Computed values

When Ti<sub>6</sub>Co<sub>2</sub>Ni (Fmmm, no. 69) is calculated with r²SCAN, the bulk modulus is 142 GPa.